{"formula": "RhSi", "sg": "No. 62", "case": "B at a vacancy trap on the Rh sublattice", "xc": "r2SCAN", "remark": "not checked against measurements", "log10 of the vacancies per host atom needed to trap half of the B (100 °C)": -8.4, "log10 of the vacancies per host atom needed to trap half of the B (400 °C)": -5.0, "log10 of the vacancies per host atom needed to trap half of the B (800 °C)": -3.3}
{"formula": "AlNi₃", "sg": "No. 221", "case": "B at a vacancy trap on the Al sublattice", "xc": "r2SCAN+rVV10 on rescaled r2SCAN geometries", "remark": "not checked against measurements; run without spin, though r2SCAN would give the crystal moments", "log10 of the vacancies per host atom needed to trap half of the B (100 °C)": -11.3, "log10 of the vacancies per host atom needed to trap half of the B (400 °C)": -7.4, "log10 of the vacancies per host atom needed to trap half of the B (800 °C)": -5.5}
{"formula": "NiSi", "sg": "No. 62", "case": "B at a vacancy trap on the Si sublattice", "xc": "r2SCAN+rVV10 on rescaled r2SCAN geometries", "remark": "not checked against measurements", "log10 of the vacancies per host atom needed to trap half of the B (100 °C)": -35.3, "log10 of the vacancies per host atom needed to trap half of the B (400 °C)": -19.9, "log10 of the vacancies per host atom needed to trap half of the B (800 °C)": -12.8}
{"formula": "WSi₂", "sg": "No. 139", "case": "B at a vacancy trap on the W sublattice", "xc": "RPBE on rescaled r2SCAN geometries", "remark": "not checked against measurements", "log10 of the vacancies per host atom needed to trap half of the B (100 °C)": -12.0, "log10 of the vacancies per host atom needed to trap half of the B (400 °C)": -7.1, "log10 of the vacancies per host atom needed to trap half of the B (800 °C)": -4.8}
{"formula": "AlRu", "sg": "No. 221", "case": "B at a vacancy trap on the Al sublattice", "xc": "r2SCAN", "remark": "not checked against measurements; the lone vacancy reconstructs, with one Ru atom moved from its own site to a site of Al", "log10 of the vacancies per host atom needed to trap half of the B (100 °C)": -34.8, "log10 of the vacancies per host atom needed to trap half of the B (400 °C)": -19.4, "log10 of the vacancies per host atom needed to trap half of the B (800 °C)": -12.4}
{"formula": "RuSi", "sg": "Pm-3m", "case": "B trapped at a vacancy of Ru", "xc": "r2SCAN+rVV10 on rescaled r2SCAN geometries", "remark": "not checked against measurements", "log10 of the vacancies per host atom needed to trap half of the B (100 °C)": -11.1, "log10 of the vacancies per host atom needed to trap half of the B (400 °C)": -6.7, "log10 of the vacancies per host atom needed to trap half of the B (800 °C)": -4.7}